Calculated properties

Compound, Case, Method, Remark, ε(+1/0) above the β-Ga₂O₃ valence band maximum [eV], ε(0/-1) above the β-Ga₂O₃ valence band maximum [eV]
an O vacancy with added N near the interface of amorphous Al2O3 on β-Ga2O3(-201), 0.7 Å into the amorphous Al2O3 from interface 2, HSE06, one site in one model; this method missed its lab check, 2.06, 2.31
N on O's site near the interface of amorphous SiO2 on β-Ga2O3(-201), 3.1 Å inside β-phase Ga₂O₃ from interface #1, HISS, one site in one model; the same calculation in HSE06 missed its lab check, 1.83, 2.33